Simulation summary

When the Hf–Sc complex (Hf_Al–Sc_Al) in 2H-AlN (q = 0, S = 1/2, approximately C1 symmetry) is calculated with DFT-HSE06, the spin population summed over all Al atoms is 0.16 electrons, the spin population summed over all Hf atoms is 0.27 electrons, the spin population summed over all N atoms is 0.26 electrons and the spin population summed over all Sc atoms is 0.31 electrons. When the N–vacancy complex (N_O–V_Al) in theta-Al2O3 (spin-1/2 center with net charge -1 and roughly C1 symmetry, on the aluminum site surrounded by 4 O at 1.77 Å on average and the oxygen site surrounded by 3 Al at 1.79 Å on average) is calculated with PBEsol on HSE06 geometries (remark: this charge is never the stable one), the spin population summed over all Al atoms is 0.04 electrons, the spin population summed over all N atoms is 0.54 electrons and the spin population summed over all O atoms is 0.42 electrons.